Calculated properties

## tetragonal manganese zinc selenide MnZnSe₂ (space group P4̄m2)
r²SCAN+rVV10 results
remark: not the ground state
elastic constant C33: 20.30 GPa
elastic constant C44: 17.02 GPa
largest spin moment on one atom: 4.403 μB
Poisson's ratio (Hill average): 0.243

## tetragonal intermetallic Y₆Cd₂AlIn₃ (space group I4mm)
PET-MAD-S 1.6 (machine-learned potential) results
formation energy: -0.53 eV per atom

## tetragonal magnesium aluminum selenide MgAl₂Se₄ (space group P4̄2m)
TASK results
remark: doubtful
hole mass (harmonic mean over directions): 0.945 m_e

## rhombohedral ZnGePAs (space group R3m)
PBEsol results
volume: 21.1 Å³ per atom

## tetragonal intermetallic Al₆MoWCo₄ (space group I4/mmm)
PBEsol+DMFT results
largest lasting moment of a d shell in the paramagnet: 0.239 μB
largest instantaneous moment of a d shell: 1.737 μB
mass enhancement of the quasiparticles: 1.374

## CdHfN2 (space group R-3m), +1.6% biaxial strain in the (0001) plane
HSE06 results
calculated smallest direct gap: 3.282 eV
energy relative to the unstrained cell: 9.062 meV/atom
mean in-plane stress, positive in tension: 7.205 GPa

## tetragonal intermetallic Ta₅Ru₃ (space group P4/mmm)
MACE-MPA-0 (machine-learned potential) results
lowest optical phonon at the zone centre (negative if imaginary): 54.85 cm⁻¹

## AuCu I, uniaxially strained by -2% along [100]
HSE06 results
calculated band gap: 0.00 eV

## cubic rubidium sodium phosphide RbNa₂P (space group Fm3̄m)
PBEsol results
volume: 24.5 Å³ per atom

## LiCuS (space group P63/mmc)
WC results
volume: 14.4 Å³ per atom

## monoclinic TaMoGe₂Si₂ (space group C2/m)
LDA (VWN) results
density of states within about 0.2 eV of the Fermi level: 0.286 states/eV per atom

## rhombohedral SrMgSSe (space group R3m)
LDA (VWN) results
remark: doubtful: the result may owe much to the strain of another method's geometry
calculated band gap: 2.35 eV